Calculated properties

## low quartz (silicon(IV) oxide), substitutional Sn impurity at the Si site adjacent to a substitutional Sn impurity at the Si site (SnSi–SnSi), -1 charge state, S = 1/2, symmetry close to C1
r2SCAN on HSE06 geometries results
remark: a lower, rearranged state exists
summed spin population Σρ(O): 0.61 electrons
summed spin population Σρ(Si): 0.01 electrons
summed spin population Σρ(Sn): 0.37 electrons